First-principles data

C on O's site next to Ti on Hf's site in HfO2 (Pca21) (charge -1, spin 1/2, on the O site with 3 Hf at a mean 2.10 Å, about C1 symmetry, nucleus: O with 2 Hf at 2.02 to 2.12 Å and 1 Ti at 2.10 Å, 2.66 Å from the atom with the most spin) was studied in HSE06 (remark: this charge is never the stable one; the electron may be partly the host's own), where its p-projected spin magnetization within the atom's PAW sphere equals 0.027 electrons. A magnesium–magnesium defect pair (Mg_Al–Mg_Al) in wurtzite AlN (charge +1, spin 3/2, about C1 symmetry, nucleus: N with 3 Al at 1.90 to 1.94 Å and 1 Mg at 2.13 Å, 3.46 Å from the atom with the most spin) was studied in HSE06, where its p-projected spin magnetization within the atom's PAW sphere equals 0.432 electrons. Within HSE06, substitutional ruthenium on the zirconium site (Ru_Zr) in m-O2Zr (charge +1, spin 3/2, about C1 symmetry, nucleus: O with 1 Ru at 2.04 Å and 3 Zr at 2.21 to 2.51 Å, 2.04 Å from the atom with the most spin) is found to have a p-projected spin magnetization within the atom's PAW sphere of 0.071 electrons. A silicon–silicon defect pair (Si_B–Si_B) in BN (F-43m, cubic) (charge +1, spin 1/2, about C2v symmetry, nucleus: N with 4 B at 1.53 to 1.57 Å, 3.92 Å from the atom with the most spin, mean of 2 alike) was studied in HSE06, where its p-projected spin magnetization within the atom's PAW sphere equals 0.003 electrons. A nitrogen–vacancy defect pair (N_O–Vac_Al) in theta-Al2O3 (charge +3, spin 1/2, on the Al site with 4 O at a mean 1.77 Å and the O site with 3 Al at a mean 1.83 Å, about Cs symmetry, nucleus: O with 1 N at 1.32 Å and 1 Al at 1.89 Å, 1.32 Å from the atom with the most spin, mean of 2 alike) was studied in HSE06, where its p-projected spin magnetization within the atom's PAW sphere equals 0.129 electrons. Within HSE06, an iron–silicon defect pair (Fe_Ga–Si_Ga) in beta-Ga2O3 (C2/m, monoclinic) (charge +1, spin 5/2, on the Ga site with 4 O at a mean 1.84 Å and the Ga site with 6 O at a mean 2.00 Å, about Cs symmetry, nucleus: O with 2 Ga at 1.84 Å and 1 Fe at 1.96 Å, 1.96 Å from the atom with the most spin) is found to have a p-projected spin magnetization within the atom's PAW sphere of 0.088 electrons. Within HSE06, a calcium–iron defect pair (Ca_Ga–Fe_Ga) in wurtzite GaN (charge -1, spin 5/2, about Cs symmetry, nucleus: N with 1 Fe at 1.89 Å, 2 Ga at 1.89 to 1.90 Å and 1 Ca at 2.23 Å, 1.89 Å from the atom with the most spin) is found to have a p-projected spin magnetization within the atom's PAW sphere of 0.153 electrons. Within HSE06, a gallium–copper defect pair (Ga_Si–Cu_i) in α-quartz O2Si (P3_221, trigonal) (charge -1, spin 1/2, about C1 symmetry, nucleus: O with 2 Si at 1.60 to 1.72 Å and 1 Cu at 2.29 Å, 2.29 Å from the atom with the most spin) (remark: this charge is never the stable one) is found to have a p-projected spin magnetization within the atom's PAW sphere of 0.098 electrons. Substitutional silver on the germanium site (Ag_Ge) in argutite (GeO2) (charge 0, spin 1/2, about D2h symmetry, nucleus: O with 3 Ge at 1.86 to 1.89 Å, 4.38 Å from the atom with the most spin, mean of 2 alike) was studied in HSE06, where its p-projected spin magnetization within the atom's PAW sphere equals 0.019 electrons. Within HSE06, a lanthanum–nitrogen defect pair (La_Zr–N_O) in zircon-type O4SiZr (charge +1, spin 1/2, about C1 symmetry, nucleus: N with 1 O at 1.37 Å, 1 Si at 1.81 Å, 1 Zr at 2.26 Å and 1 La at 2.64 Å, part of the defect and with the most spin) (remark: a lower, rearranged state exists) is found to have a p-projected spin magnetization within the atom's PAW sphere of 0.469 electrons.